DFT results

AlIn₃S₄ [Cc, monoclinic]; DFT (PBEsol); formation energy -0.61 eV/atom